Simulation summary

chromium sesquioxide (space group R-3c), (10-11) surface, terminated by O over Cr, O and Cr by r²SCAN+U => change in distance of the outermost O atoms from the slab midplane on relaxation -0.02 Å
sodium orthoplumbate (space group P-1), point defect V_{O}, crystallographic site 2i, (x, y, z) = (0.01, 0.69, 0.62) by r²SCAN with HSE06 band edges (remark: further charges may be stable) => full width at half maximum of the emission band at 300 K for hole capture at charge 0 0.49 eV
Al3H7S (space group P3m1) by r²SCAN+rVV10 => exfoliation energy (E_exf) 8.5 meV/Å^2, E_exf per atom 21 meV atom⁻¹, interlayer binding energy for an energetically more favourable stacking 10.5 meV/Å^2, work function difference ΔΦ between the two faces of the monolayer 0.98 eV, overall nucleus-to-nucleus thickness of the 2D sheet 2.74 Å
PX-phase lead(II) titanate, (110) surface, terminated by Pb over O by r²SCAN => change in distance of the outermost Pb atoms from the slab midplane on relaxation -0.22 Å
Te5Ti (space group Cmcm) by r²SCAN+rVV10 => overall nucleus-to-nucleus thickness of the 2D sheet 5.05 Å, d_interlayer (bulk) 7.21 Å, min. interlayer contact length 4.22 Å
elemental silicon, Cl_{i}-Ge_{Si} complex by HSE06 => net magnetic moment of the defect with charge +1 0 Bohr magnetons, net magnetic moment of the defect with charge 0 1 Bohr magnetons
TiP2O6F2 (space group P-3), (0001) surface, ending in F over P, from the bulk band edges by r²SCAN+rVV10 => ionization potential (IP) 8.79 eV
Ca4AsPO (space group I4mm), C on As's site by r²SCAN with HSE06 band edges => trap level Et − Ev (+/0) 0.37 eV, trap depth Ec − Et (+/0) 1.66 eV, trap level Et − Ev (0/-) 0.92 eV, trap depth Ec − Et (0/-) 1.11 eV
GaLa2Rh2 (space group Cmce), (001) surface, terminated by half a plane of La over Ga and, on the other side, terminated by half a plane of La over 2 Rh by r²SCAN => average surface formation energy 1.11 J/m2, mean surface stress (fxx + fyy)/2 (tension positive) 1.9 N/m
O9V2Zn4 (space group P21), point defect v_{O}, 2a site at (0.01, 0.18, 0.08) by HSE06 (remark: further charges may be stable) => trap level Et − Ev (2+/+) 2.34 eV, trap depth Ec − Et (2+/+) 1.66 eV, trap level Et − Ev (+/0) 3.86 eV, trap depth Ec − Et (+/0) 0.13 eV
Al3Zr5 (space group I4/mcm), (100) surface, terminated by Zr over Al by r²SCAN => surface energy σ 1.93 J/m2
tribarium silicate (space group I4/mcm), point defect N_{O}, crystallographic site 16l, atomic coordinates 0.13, 0.63, 0.34 by r²SCAN with HSE06 band edges => trap level Et − Ev (0/-) 1.50 eV, trap depth Ec − Et (0/-) 3.51 eV
anti-ThCr2Si2-type BiGd2O2, (001) surface, terminated by half a plane of Bi over Gd by r²SCAN => change in distance of the outermost Bi atoms from the slab midplane on relaxation -0.07 Å
Pd2RuTa (space group P4/mmm), (001) surface, terminated by half a plane of Pd over TaRu by r²SCAN => work function φ 4.17 eV
iridium(IV) fluoride (space group P21/c) by r²SCAN+rVV10 => nearest-neighbour bond length d(Ir–F) 1.88 Å
CaAl4O7 (space group C2/c), (001) surface, ending in 2 O over O, from the bulk band edges by r²SCAN => conduction band minimum below the vacuum level 3.23 eV